Calculated properties

DFT-r2SCAN run on Σ3 (110) twist grain boundary in rock-salt TiN finished: nearest-neighbor N-N distance (shortest) = 2.81 Å, shortest nitrogen-titanium distance = 1.95 Å, nearest-neighbor Ti-Ti distance (shortest) = 2.82 Å
DFT-r2SCAN run on twin boundary on the (11-20) plane of WC-type TaN finished: nearest-neighbor N-N distance (shortest) = 2.56 Å, shortest nitrogen-tantalum distance = 2.09 Å, nearest-neighbor Ta-Ta distance (shortest) = 2.88 Å